Calculated properties

Q: What does r²SCAN give for a Na interstitial defect (Na_{i}) in α-aluminum oxide [R-3c] (defect charge of +1)?
A: The on-site force constant of Na along the softest direction is 16.6 eV/Å², the on-site IFC of Na (intermediate axis) is 16.6 eV/Å² and the largest eigenvalue of the on-site force-constant matrix of Na is 29.5 eV/Å².